At the PET-OMAD-S (machine-learned potential) level, LiNa3B4C4 in P-6m2 (remark: doubtful: the cell and its end members may not have kept one structure) shows an energy of mixing from NaBC and LiBC in the P-6m2 structure of 28.17 meV/atom.